{"formula": "triclinic Li3Fe(BO3)2", "sg": "P-1, no. 2", "xc": "r2SCAN+U", "shortest B–O bond length [angstrom]": 1.34, "shortest Fe–O bond length [angstrom]": 1.86, "shortest Li–O bond length [angstrom]": 1.90}